At the PET-OMat-S (machine-learned potential) level, SnVSe4 [P-3m1] (remark: doubtful: it includes the strain energy of another functional's geometry) shows a formation enthalpy of -0.4 eV/atom.

At the PBEsol level, ordered Mg0.5Hg0.5Ac2Ge [R-3m] shows a formation enthalpy of -0.4 eV/atom.

At the PBE+D3(BJ) level, MoNbSe2Te2 [P3m1] shows a formation enthalpy of -0.5 eV/atom.

According to rSCAN, WAg [Pmma] (remark: doubtful: it includes the strain energy of another functional's geometry) has a formation enthalpy of 0.7 eV/atom.